compound  symmetry  system  method  remark  result
the aqueous cleavage of the Ge-N bond of Ge(OH)3-NH2 (a cluster model of the oxidised surface of a nitride of Ge) by acid hydrolysis with H3O⁺  -  3 further explicit waters, etchant at 1 mol/L, associative path  B3LYP-D4/C-PCM  this method missed its lab check  free energy difference at 25 °C between the two points that fix the ωB97M-V barrier (upper minus lower) 41.5 kJ mol⁻¹
monoclinic Hf0.5Zr0.5O2 (P21/c) alloyed with Ge at 6.25% of the metal sites  -  epitaxially strained to the (001) plane of the polar phase at 0% biaxial strain, in its own lowest-energy orientation, single Hf15Zr15Ge2O64 SQS  DFT (r2SCAN)  not checked against measurements  computed band gap (counting any defect levels) 4.01 eV
two H trapped at one O vacancy in amorphous In–Ga–Zn–O with an In:Ga:Zn cation ratio of 10:1:1  -  site average  HSE06 (relaxed in HSE06)  a learned potential made the glass; not checked against measurements; in r2SCAN it would probably ionise first at some sites  E_a,min of a single metal-to-metal H hop, q = 0 0.97 eV
beta-Si3N4  P63/m  interstitial Ag, net spin 1 μB at charge -2 and 0 μB at charge -3  DFT (r2SCAN)  one charge is never the lowest (negative U); such values missed their lab check  Franck–Condon energy E_FC in final charge state -2, from the ground-state geometry of initial charge state -3 0.77 eV; S_HR in charge state -2, from the geometry of charge state -3 11; effective phonon frequency ħΩ for charge state -2 in the -2/-3 configuration coordinate diagram 58 meV; Franck–Condon energy E_FC in final charge state -3, from the ground-state geometry of initial charge state -2 0.80 eV; S_HR in charge state -3, from the geometry of charge state -2 11; effective phonon frequency ħΩ for charge state -3 in the -2/-3 configuration coordinate diagram 64 meV
the reaction SiH3SiH2SiH2* → SiH3SiH2* + SiH2* on Si-terminated TaSi2(10-12)  -  -  RPBE//rev-vdW-DF2  -  forward activation barrier from the adsorbed reactant 0.59 eV
Al2O3  R-3c, #167  corundum structure, (0001)[1-100] shear, all other stress components relaxed  DFT (r2SCAN)  -  ΔV/V_0 at shear strain γ = 19.2% 3.9 %; ΔV/V_0 at shear strain γ = 21% 4.8 %
an extra K atom in amorphous silicon oxycarbide with 9% C and no H  -  charge +1, Fermi level at mid-gap, mean over cells' lowest sites  DFT (r2SCAN)  not checked against measurements; the glass is a bond-switching model  solution energy referenced to bulk K -2.38 eV; solution energy referenced to the isolated K atom -3.22 eV
HfZrO4  Pc  As migration by the interstitial mechanism, an ordered alloy, path: the lowest for long-range travel along one line, charge -1  DFT (r2SCAN)  a rival form or path lies close; not checked against measurements  migration volume ΔV_m = ∂E_m/∂P -2.9 Å³; slope of migration energy vs. tensile biaxial strain in the (001) plane 103 meV/%; strain sensitivity of the diffusion (migration) barrier, ∂E_m/∂ε, uniaxial stress along [100], tension positive -6 meV/%
an adatom of K on free-standing monolayer 1T-PtS2  -  -  dielectric-dependent range-separated hybrid r²SCAN  -  thermodynamically stable charge state with the Fermi level at mid-gap 1 e; highest thermodynamically stable charge state 1 e; lower limit of the stable charge-state range -1 e
O-site Cl dopant in low-density a-InGaZnO4 (4.75 g/cc)  -  O site originally coordinated by Zn (2.06 Å) and two In (2.07, 2.09 Å), E_F at the CBM, referenced to ½Cl2 and ½O2  DFT (r2SCAN)  a learned potential made the glass; not checked against measurements; one site in one model  formation energy at charge +1 0.69 eV
Ti5Si3  P6_3/mcm, #193  molybdenum impurity atoms dissolved, rich conditions defined by equilibrium with the elemental solids or by vacancy formation energies falling to zero, other intermetallic or compound phases disregarded  DFT (r2SCAN)  not checked against measurements; a lower, disordered structure isn't counted; this route is in doubt  equilibrium E_a for interstitial diffusion from the ground-state site, Ti-rich 3.18 eV; equilibrium E_a for interstitial diffusion from the ground-state site, Si-rich 4.48 eV
GeF4 adsorbed on α-cristobalite SiO2(101) with 4.9 single silanols per nm²  -  coverage 0.61 per nm², reacted: split into GeOHF3 (with OH from the surface, unbound) and F (on Si), 1 Ge-F bond opened  r²SCAN+rVV10  this method missed its lab check; other products may be lower  energy of reactive adsorption from the gas phase, negative for exothermic adsorption -0.93 eV